HSE06+D3(BJ) gives Ga2Se3S2 (space group Cm) a direction-averaged hole mass m_h (harmonic mean) of 0.320 m_0 and an ω_max(Γ) of the simulation cell of 360.4 cm⁻¹.

PBE0 predicts that cubic H6KRuY (space group No. 216) has a Poisson's ratio (Voigt–Reuss–Hill average) of 0.280, a polycrystalline longitudinal elastic wave velocity v_l of 5.147 km/s, a S-wave velocity of the polycrystalline material of 2.846 km/s and an elastic-constant Debye temperature T_D of 428.9 K.

r2SCAN predicts that rhombohedral AlLi2Zn3 (space group No. 166) has an electrical resistivity at 300 K of 11.9 micro-ohm cm.

RPA@r2SCAN predicts that trigonal AuGeSb (space group No. 156) (remark: doubtful: it includes the strain energy of another functional's geometry) has a formation enthalpy of 0.15 eV per atom.